Simulation summary

[r2SCAN+SOC] NbTa₃C₂N₂(112̄0) slab in P6̄m2, No. 187, 4.5 Å thick film: work function φ = 4.2 eV
[PBEsol] Hf₄GeC₂P(112̄0) slab in P6̄m2, No. 187, 5.0 Å thick film: work function φ = 3.6 eV
[HSE06] Bi₃Ni(010) slab in Pnma, No. 62, 8.2 Å thick film: work function φ = 4.2 eV
[BEEF-vdW] AgSn4Se5 in I4/m, (110) surface, 19.6 Å film: work function φ = 4.8 eV
[r²SCAN] CaNiPN, (100) film, about 7 Å thick (on the ordered crystal's own axes), with Pb for the outermost Ca: work function φ = 3.4 eV
[r2SCAN+SOC] Nb2MoZn in P4/mmm, (110) surface, 6.9 Å film: work function φ = 4.6 eV
[HSE06] Ti5In, (010) film, about 12 Å thick: work function φ = 3.9 eV
[rev-vdW-DF2] In₄AuPdSr₂(010) slab in Amm2, No. 38, 11.4 Å thick film: work function φ = 3.8 eV
[r²SCAN] Ag₆Pt₅, (100)-cut slab, approx. thickness: 9 Å, orientation: {211} (parent cubic basis), substitution: Au for outermost Pt: work function φ = 4.8 eV
[HSE06] Ga₅Co₂Ba(100) slab in Immm, No. 71, 8.1 Å thick film: work function φ = 3.7 eV
[optPBE-vdW] SnPt₂Y, (101̄0)-cut slab, ~12 Å thick, outermost Pt replaced by Ni: work function φ = 3.7 eV
[HSE12] InSrP(100) slab in P4/nmm, No. 129, 10.7 Å thick film (remark: doubtful): work function φ = 3.6 eV
[HSE12] Nb₂TiSnS₈ in Cm, No. 8, two-dimensional crystal, 2-layer-thick film: work function φ = 6.0 eV
[r²SCAN] Ga₈Cu₃Pd₂(010) slab in Cmmm, No. 65, 6.1 Å thick film: work function φ = 4.5 eV
[PBEsol] Mg5Zn in R32, (10-10) surface, 6.2 Å film: work function φ = 3.5 eV
[BLYP] ThCr2Si2-type Co₂SrSi₂(100) slab, 3.9 Å thick film: work function φ = 3.2 eV